Computed values

low-density amorphous structure of InGaZnO4 at 4.75 grams per cubic centimetre, In atom (bonded to 5 O; 2.63 Å from the defect) at interstitial H (charge -1; as H on metal; nearest metals Ga at 1.6 Å, In at 2.6 Å, Zn at 2.7 Å, In at 3.4 Å and Ga at 3.6 Å); HSE06 on r2SCAN geometries (remark: such values missed their lab check, which had only other elements; a learned potential made the glass; usually not the lowest form at this charge); C_Q(¹¹⁵In): -223 MHz